DFT results

KMgAlP2 (I-4m2) (element: K) was studied in PBEsol, harmonic, where its root-mean-square displacement of K along one axis at 298 K by PBEsol equals 0.180 Å.